Simulation summary

alpha-AgVO₃, (001) surface plane, film 10.6 angstroms in thickness
functional: PBEsol
electron affinity: 5.2 eV